According to GGA-PBEsol, Zn6S2TeSe3 (P1, no. 1) has a mean electronic relative permittivity of 7.330 and a long-wavelength refractive index (mean over directions) of 2.707.
At the r2SCAN+D3(BJ) level, Sr2BiTaO6 (C2/m, no. 12) shows a mean electronic relative permittivity of 4.997 and a long-wavelength refractive index (mean over directions) of 2.235.
According to GGA-PBEsol, AlSn3C3N (Pm, no. 6) (remark: doubtful) has a mean electronic relative permittivity of 8.604 and a long-wavelength refractive index (mean over directions) of 2.933.
According to r2SCAN+D3(BJ)-ATM, BeCdZn2O4 (R3m, no. 160) (remark: doubtful) has a mean electronic relative permittivity of 4.649 and a long-wavelength refractive index (mean over directions) of 2.156.
Experimentally, ZnGeN2 (Pna21) has a refractive index of 2.34 (film, at 632.8 nm, in the basal plane, TM guided mode, assumed to be n_y). At the r2SCAN+D3(BJ)-ATM level, orthorhombic zinc germanium dinitride (Pna21, no. 33) shows a mean electronic relative permittivity of 5.516 and a long-wavelength refractive index (mean over directions) of 2.349.
At the r²SCAN level, RbCs2K2F5 (C2/m, no. 12) shows a mean electronic relative permittivity of 2.126 and a long-wavelength refractive index (mean over directions) of 1.458.
At the GGA-PBEsol level, MgGeZn2SO3 (Pmm2, no. 25) shows a mean electronic relative permittivity of 4.500 and a long-wavelength refractive index (mean over directions) of 2.121.
At the r2SCAN+D4 level, SrAgO2 (C2/m, no. 12) (remark: doubtful) shows a mean electronic relative permittivity of 9.281 and a long-wavelength refractive index (mean over directions) of 3.046.
At the r2SCAN+D4 level, SbAs3N4O4 (P1, no. 1) shows a mean electronic relative permittivity of 3.798 and a long-wavelength refractive index (mean over directions) of 1.949.
Experiment gives unstrained CdS (P63mc) a refractive index of 2.5 (average index). Experiment gives unstrained CdS (wurtzite, P63mc) an electronic permittivity of 5.31. According to GGA-PBEsol, wurtzite cadmium monosulfide (P63mc, no. 186) (+1% uniaxial strain along [0001]) (remark: doubtful) has a mean electronic relative permittivity of 6.275 and a long-wavelength refractive index (mean over directions) of 2.505.
At the GGA-PBEsol level, Na3InP2 (Ibam, no. 72) (-1% biaxial strain in the (001) plane) (remark: doubtful) shows a mean electronic relative permittivity of 8.013 and a long-wavelength refractive index (mean over directions) of 2.831.
At the GGA-PBEsol level, Mg2Zn3SSe4 (Cm, no. 8) shows a mean electronic relative permittivity of 6.017 and a long-wavelength refractive index (mean over directions) of 2.453.
At the GGA-PBEsol level, HInSe2 (R3m, no. 160) (remark: doubtful) shows a mean electronic relative permittivity of 7.802 and a long-wavelength refractive index (mean over directions) of 2.793.
According to r²SCAN, Li3TaO4 (trilithium tantalate) (C2/m, no. 12) (+2% biaxial strain in the (001) plane) has a mean electronic relative permittivity of 3.681 and a long-wavelength refractive index (mean over directions) of 1.919.
According to LDA, ordered Mg0.6Zn0.4S (I-4m2, no. 119) has a mean electronic relative permittivity of 4.918, a long-wavelength refractive index (mean over directions) of 2.218 and a birefringence (extraordinary less ordinary index) of -0.036.
According to GGA-PBEsol, LiScSn2O6 (R3) has a mean electronic relative permittivity of 4.497, a long-wavelength refractive index (mean over directions) of 2.121 and a birefringence (extraordinary less ordinary index) of -0.041.
At the r²SCAN level, CuAg2C3N3Se2S (Cm, no. 8) shows a mean electronic relative permittivity of 3.815 and a long-wavelength refractive index (mean over directions) of 1.953.
According to r2SCAN+D3(BJ)-ATM, RbAlCl6 (P1, no. 1) has a mean electronic relative permittivity of 2.372 and a long-wavelength refractive index (mean over directions) of 1.540.
According to r²SCAN, Ba2H2AtCl (P4mm, no. 99) has a mean electronic relative permittivity of 3.773, a long-wavelength refractive index (mean over directions) of 1.942 and a birefringence (extraordinary less ordinary index) of -0.032.
According to r2SCAN+D3(BJ)-ATM, K2CdSnS4 (I-42m, no. 121) (at 6 GPa) has a mean electronic relative permittivity of 5.080, a long-wavelength refractive index (mean over directions) of 2.254 and a birefringence (extraordinary less ordinary index) of 0.272.
According to GAM, CsScCdBr6 (P312, no. 149) has a mean electronic relative permittivity of 3.175, a long-wavelength refractive index (mean over directions) of 1.782 and a birefringence (extraordinary less ordinary index) of -0.167.
At the LDA level, ordered Mg0.25Cd0.75Se (P-43m, no. 215) (remark: doubtful) shows a mean electronic relative permittivity of 6.981 and a long-wavelength refractive index (mean over directions) of 2.642.
At the GGA-PBEsol level, Rb3K3Hg3Te2Se (Imm2, no. 44) shows a mean electronic relative permittivity of 6.702 and a long-wavelength refractive index (mean over directions) of 2.589.
According to GGA-PBEsol, ordered Mg0.2Cd0.8S (Imm2, no. 44) has a mean electronic relative permittivity of 5.781 and a long-wavelength refractive index (mean over directions) of 2.404.